DFT results

compound; symmetry; system; method; remark; result
gas-phase dissociative electron attachment e⁻ + GeH3Me → GeH3 + CH3⁻; -; -; ωB97M-V//ωB97X-D3(BJ); not checked against measurements; thermochemical threshold energy at 0 K 3.25 eV
an isolated pair of neutral K and Sb atoms; -; lowest electronic state found, the interaction energy over the bare nuclei's repulsion; scalar-relativistic r2SCAN; not checked against measurements; "screening function (1.2 Å apart) 0.00686; screening function (1.3 Å apart) 0.00510; screening function (1.4 Å apart) 0.00376; screening function (1.5 Å apart) 0.00277; screening function (1.6 Å apart) 0.00204; screening function (1.8 Å apart) 0.00112"
PZT 50/50; R3m, #160; substitutional Mo impurity at the Pb site, Wyckoff 3a site, 9-fold coordinated by O, mean neighbour distance 2.77 Å; DD-RSH-CAM; "a lower state may be missing; the carriers may be the host's own; a charge may not be stable; a further charge may be stable"; lowest stable charge -4 e
carbon; Fd3̄m, #227; Ni in an interstitial position, electrically neutral; HSE06 hybrid DFT; from a small supercell, whose images affect the defect strongly; "distance from Ni to C (the 3 nearest C) 1.71 Å; distance from Ni to C (the 4th to 6th nearest C) 1.74 Å"
adsorbed W monomer on Mo(110) stretched biaxially by 3%; -; -; r2SCAN+rVV10; not checked against measurements; hopping diffusion barrier in the easiest direction 0.742 eV
the gas-phase dissociation SiH2Et → SiHEt + H; -; -; r2SCAN-D4//ωB97X-D3(BJ); not checked against measurements; bond dissociation energy at 0 K 3.09 eV
dissociative electron ionisation of an isolated OsO₂F molecule giving neutral OsOF, O⁺ and 2 outgoing electrons; -; -; ωB97M-V//ωB97X-D3(BJ); not checked against measurements; thermochemical threshold energy at 0 K 19.57 eV
HfO₂(1̄11) (monoclinic, clean surface); -; Si atom (bonded to 4 Cl, and to O of the surface) of intact adsorbed SiCl4, surface coverage 0.76 nm⁻²; PBEsol ΔSCF on r2SCAN+rVV10 geometries; "its lab check passed, but had no case like this; at best metastable, as a reacted form is lower"; core-level Si 2p3/2 binding energy (from the vacuum level of the adsorbate-free surface, calibrated to one measured line) 108.10 eV
a-Al₂O₃ with an OH site density of 7.2 sites/nm²; -; "MoCl5 adsorbed on a full inhibitor layer of 1,3-diisopropylimidazol-2-ylidene (bound by IiPr → IiPr*; 0.9 per nm²), 1.11 nm² of surface per supercell"; HSE06-D3(BJ)//r2SCAN+rVV10; "not checked against measurements; one patch of a glass that a learned potential made; the slab has a lower form"; molecular adsorption energy (negative if bound) -2.18 eV
a-In–Ga–Zn–O with cation ratio In:Ga:Zn = 1:3:6; -; "Zn atom (neighbours O at 1.90, 1.93 and 2.08 Å; H at 1.68 Å; nearest metal Ga at 3.05 Å; 1.68 Å from the defect) at an O vacancy holding one H (charge -1; as H on metal; the missing O was bonded to 2 Ga and 2 Zn; nearest metals Ga at 1.3 Å, Zn at 1.8 Å, Zn at 2.0 Å, Zn at 3.1 Å and Ga at 3.6 Å)"; HSE06 on r2SCAN geometries; "such values missed their lab check; a learned potential made the glass; metals trap two of the electrons, and in HSE06 such forms are almost never as stable as charge +1; includes a lasting rearrangement of the glass"; "quadrupole coupling C_Q of ⁶⁷Zn -18.0 MHz; field-gradient asymmetry η 0.47"
amorphous In-Ga-Zn oxide (In:Ga:Zn = 5:1:6); -; "O atom (neighbours Ga at 1.88 Å (which has 5 O), Zn at 2.00 Å (4 O), In at 2.12 Å (6 O); 2.57 Å from the defect) at an O vacancy holding two H (charge +1; as two H on metals; the missing O was bonded to 4 Zn; nearest metals Zn at 1.8 Å, Zn at 1.9 Å, Zn at 1.9 Å, Zn at 2.1 Å and Ga at 3.5 Å)"; r2SCAN meta-GGA; "a learned potential made the glass; the structure isn't a minimum in HSE06; this form is never the stable one in HSE06"; "net s spin on the atom (in its PAW sphere) 0.002 electrons; net p spin on the atom (in its PAW sphere) 0.061 electrons"
amorphous InGaZnO₄ cooled from the melt at 270 K/ps; -; "In atom (bonded to 5 O; 3.45 Å from the defect) at interstitial H (charge -1; as H on metal; nearest metals Zn at 1.6 Å, Ga at 2.4 Å, Ga at 2.6 Å, Zn at 3.3 Å and Zn at 3.4 Å)"; r2SCAN meta-GGA; "such values missed their lab check, which had only other elements; a learned potential made the glass; usually not the lowest form at this charge; includes a lasting rearrangement of the glass"; "quadrupole coupling C_Q of ¹¹⁵In 339 MHz; field-gradient asymmetry η 0.20"
nitrogen substituted on the oxygen site at the 180° domain wall on (010) in ferroelectric Pca2_1 HfO₂; -; tetragonal mode in phase across the wall, in-register polar layers, -1 charge state, defect position (0.25, 0.25, 0.25) in nonpolar parent cell units, O site of coordination number 4, one defect every 53 Å² of wall, non-crossing wall motion (O within its cation tetrahedron); r2SCAN on r2SCAN+rVV10 geometries; not checked against measurements; barrier for the same area of wall without the defect 0.282 eV
gaseous Al(OH); -; name: hydroxoaluminium; PBE0-D3(BJ)//ωB97X-D3(BJ); not checked against measurements; "vertical ionization energy 9.00 eV; adiabatic ionization energy 8.89 eV"
polar orthorhombic (Pca21) ZrO2 with Sb on 12.5% of the cation sites and compensating vacancies on 3.12% of the O sites; -; stress-free, one quasi-random Zr28Sb4O62 cell; DFT-LDA; "not checked against measurements; uncertain, as one strain is very soft"; "Hill bulk modulus 188 GPa; Hill shear modulus 86 GPa"
gas-phase dissociative electron attachment e⁻ + Ti(NH2)(NMe2)2 → Ti(NMe2)2⁻ + NH2; -; -; ωB97M-V//ωB97X-D3(BJ); not checked against measurements; thermochemical threshold energy at 0 K 3.74 eV